First-principles data

Cr$_{3}$VCN (Imm2, No. 44) by DFT-PBEsol -> density of states within about 0.2 eV of the Fermi level 0.813 states/eV per atom, shear modulus (Hill average) 136.9 GPa, Young's modulus (Hill average) 341.9 GPa, Poisson's ratio (Hill average) 0.248, longitudinal speed of sound in a polycrystal 7.860 km/s, transverse speed of sound in a polycrystal 4.549 km/s
NiAs-type scandium monotelluride by DFT-PBEsol -> density of states within about 0.2 eV of the Fermi level 0.771 states/eV per atom, mean Fermi velocity 3.434 10⁵ m/s, shear modulus (Hill average) 37.35 GPa, Young's modulus (Hill average) 95.26 GPa, elastic constant C11 99.21 GPa, elastic constant C12 39.63 GPa